Calculated properties

Formula  Symmetry  Functional  Remark  Result
CNbV  P2<sub>1</sub>/m, No. 11  PET-OMat-S (machine-learned potential)  doubtful: the cell is unstable against strain in DFT  Hill-averaged shear modulus G<sub>H</sub> 73.97 GPa; polycrystalline Young's modulus (Hill) 197.7 GPa; polycrystalline Poisson's ratio ν (Hill average) 0.337; polycrystalline longitudinal elastic wave velocity v<sub>l</sub> 6.649 km s⁻¹; transverse acoustic velocity v<sub>T</sub> in polycrystalline form 3.300 km s⁻¹; θ<sub>D</sub>^el 472.6 K
Cs3LuBrCl5  P1  PBEsol  -  Hill-averaged shear modulus G<sub>H</sub> 3.32 GPa; polycrystalline Young's modulus (Hill) 9.06 GPa; polycrystalline Poisson's ratio ν (Hill average) 0.362; polycrystalline longitudinal elastic wave velocity v<sub>l</sub> 2.046 km s⁻¹; transverse acoustic velocity v<sub>T</sub> in polycrystalline form 0.951 km s⁻¹
BaCo<sub>2</sub>Si<sub>2</sub>  I4/mmm, No. 139  SevenNet-l3i5 (machine-learned potential)  -  Hill-averaged shear modulus G<sub>H</sub> 33.47 GPa; polycrystalline Young's modulus (Hill) 86.61 GPa; C<sub>11</sub> 140.7 GPa; C<sub>12</sub> 31.97 GPa; C<sub>13</sub> 51.82 GPa; C<sub>33</sub> 86.32 GPa
In6PSb5  C222  PET-MAD-S 1.6 (machine-learned potential)  -  Hill-averaged shear modulus G<sub>H</sub> 21.55 GPa; polycrystalline Young's modulus (Hill) 55.89 GPa; maximum phonon frequency at Γ (simulation cell) 279.4 cm-1; polycrystalline Poisson's ratio ν (Hill average) 0.297; empirical-model Hv 3.254 GPa; polycrystalline longitudinal elastic wave velocity v<sub>l</sub> 3.671 km s⁻¹
CaTiPt2Al  I-4m2  MACE-MPA-0 (machine-learned potential)  -  Hill-averaged shear modulus G<sub>H</sub> 28.99 GPa; polycrystalline Young's modulus (Hill) 79.18 GPa; C<sub>11</sub> 119.6 GPa; C<sub>12</sub> 78.66 GPa; C<sub>13</sub> 86.13 GPa; C<sub>33</sub> 155.6 GPa
NiAg  R-3m  EAM (force field)  -  Hill-averaged shear modulus G<sub>H</sub> 37.80 GPa; polycrystalline Young's modulus (Hill) 102.3 GPa; C<sub>11</sub> 172.6 GPa; C<sub>12</sub> 87.38 GPa; C<sub>13</sub> 81.35 GPa; C<sub>33</sub> 205.7 GPa
Hf<sub>2</sub>OTi<sub>2</sub>  P4/mmm, No. 123  MACE-MPA-0 (machine-learned potential)  -  Hill-averaged shear modulus G<sub>H</sub> 49.24 GPa; polycrystalline Young's modulus (Hill) 132.1 GPa; C<sub>11</sub> 161.8 GPa; C<sub>12</sub> 133.1 GPa; C<sub>13</sub> 109.6 GPa; C<sub>33</sub> 220.6 GPa
AlB<sub>8</sub>Sc<sub>3</sub>  P6/mmm, No. 191  PET-OMAD-S (machine-learned potential)  -  Hill-averaged shear modulus G<sub>H</sub> 170.7 GPa; polycrystalline Young's modulus (Hill) 387.6 GPa; C<sub>11</sub> 487.6 GPa; C<sub>12</sub> 57.45 GPa; C<sub>13</sub> 44.15 GPa; C<sub>33</sub> 349.4 GPa